Simulation summary

1. Li$_{2}$NbVS$_{4}$ [P$\bar{6}$m2, #187]: hybrid DFT (HSE06) (remark: doubtful: it includes the strain energy of another functional's geometry) heat of formation -1.37 eV atom⁻¹
2. Au$_{2}$InBi [P4/mmm, #123], ε_[100] = -0.75%, uniaxial: HSEsol calculated band gap 0.00 eV